{"compound": "Mo4Ru5Ag", "space_group": "C2/m", "method": "PET-MAD-S 1.6 (machine-learned potential)", "remark": "without LO-TO splitting", "maximum zone-center phonon frequency (no LO-TO splitting) [1/cm]": 235}
{"compound": "GaNb₄C₂As", "space_group": "P6̄m2, No. 187", "method": "BEEF-vdW", "density of electronic states g(E) within roughly 0.2 eV on either side of the Fermi level [states/eV per atom]": 0.371}
{"compound": "Li4Ba2SrCaP4", "space_group": "C2/m", "system": "+0.75% uniaxial strain along [100]", "method": "DFT (PBEsol)", "remark": "doubtful", "me* [mₑ]": 0.45}
{"compound": "hexagonal W₂N₃", "system": "at a pressure of 1.5 GPa", "method": "optB88-vdW", "calculated bandgap [eV]": 0.00}
{"compound": "SnNa₂BrI₃", "space_group": "I4mm, No. 107", "system": "at a pressure of 6 GPa", "method": "r2SCAN meta-GGA", "remark": "doubtful: the k-mesh, or the interpolation on it, may be too coarse", "me* [mₑ]": 0.08}
{"compound": "Sn₂CrO₆", "space_group": "P4₂/mnm, No. 136", "system": "uniaxial strain ε = -0.8% along [110]", "method": "v2-sregTM", "strong-absorption onset (α = 10 μm⁻¹) [eV]": 1.671, "optical reflectance for 589 nm light [%]": 17.68, "real part of the complex refractive index at 589 nm": 2.305, "k (589 nm)": 0.528, "real part of the complex refractive index at 193 nm": 1.877, "k (193 nm)": 1.246}
{"compound": "Ni₄TiHf₂Ge₄", "space_group": "Immm, No. 71", "method": "DFT-LDA", "density of electronic states g(E) within roughly 0.4 eV on either side of the Fermi level [states/eV per atom]": 0.463}
{"compound": "Pt₆MnTa", "space_group": "P4/mmm, No. 123", "method": "HSE06 hybrid DFT", "total magnetic moment per atom [μ_B/atom]": 0.67}
{"compound": "Cr₂O₃", "space_group": "Immm, No. 71", "system": "up-up-down spin configuration", "method": "HSE06 hybrid DFT", "calculated bandgap [eV]": 3.46, "measured": "Cr2O3 (R-3c): band gap = 3.3 eV (crystalline)"}
{"compound": "SrCu2GeSb2", "space_group": "P-3m1", "system": "-2% biaxial strain in the (0001) plane", "method": "r2SCAN meta-GGA", "cell parameter a [Å]": 4.434, "cell parameter along the c axis [Å]": 7.950, "calculated density [g/cm³]": 6.511, "average distance from each atom to its closest neighbor [Å]": 2.777, "shortest Sr nearest-neighbour distance [Å]": 3.339, "longest Sr bond length in the first coordination shell [Å]": 3.975}
{"compound": "CH₃N₃O₂Se", "space_group": "P1̄, No. 2", "system": "at a pressure of 6 GPa", "method": "HSE06+D3(BJ)", "calculated bandgap [eV]": 4.84}
{"compound": "Ni₂LaB₂C", "space_group": "I4/mmm, No. 139", "method": "DFT (PBEsol)", "formation energy from the elements [eV atom⁻¹]": -0.47}
{"compound": "HgZn₂Co₃Zr₃", "space_group": "Amm2, No. 38", "system": "-4.5% (001) biaxial strain", "method": "HSE06 hybrid DFT", "total magnetic moment per atom [μ_B/atom]": 0.36}
{"compound": "Hf₂OBr₅", "space_group": "I4/mmm, No. 139", "method": "SCAN+rVV10", "density of electronic states g(E) within roughly 0.2 eV on either side of the Fermi level [states/eV per atom]": 0.339}
{"compound": "Fe3Sn", "space_group": "P63/mmc", "system": "+0.5% uniaxial strain along [1-100]", "method": "DFT (PBEsol)", "mean lateral strain ε_lat [%]": -0.147}
{"compound": "MgCoMn₂", "space_group": "F4̄3m, No. 216", "method": "SOGGA", "remark": "not the ground state", "elastic stiffness coefficient c12 [GPa]": 125.6, "elastic stiffness coefficient c44 [GPa]": 63.78, "highest spin magnetic moment among all atomic sites [Bohr magnetons]": 3.271, "νH": 0.392}